Calculations on Co2Pd8Pt (space group No. 12) (on the lattice of Co2PtNi8) with r²SCAN yield a magnetic moment of 0.60 μB/atom.

Calculations on AsSeU (space group No. 129) with PET-OMat-S (machine-learned potential) yield a formation energy per atom of -0.96 eV per atom.

With LAK, we obtain for HfNbS4 (space group No. 12) (remark: doubtful: it includes the strain energy of another functional's geometry) a formation energy per atom of -1.46 eV per atom.

With SevenNet-l3i5+D3(BJ) (machine-learned potential), we obtain for C6H8In2O4 (space group No. 2) a mean atomic volume of 10.7 Å3/atom.